Computed values

When Sr₃MgPtO₆ (No. 167) (uniaxial strain ε = +0.8% along [11̄00]) is calculated with HSE06@PBE, the theoretical E_g is 4.58 eV.
When PdPtSbAs (No. 156) is calculated with PET-MAD-S 1.6 (machine-learned potential) (remark: without LO-TO splitting), the ω_max(Γ) is 185 cm-1.
We ran LDA on CsAsBr4 (Cmmm) (remark: doubtful) and found that its electron band mass is 0.59 m₀.
When PdNi3Sn4 (Pm) is calculated with GGA-PBEsol, the DOS near E_F (about ±0.2 eV) is 0.292 states/eV per atom.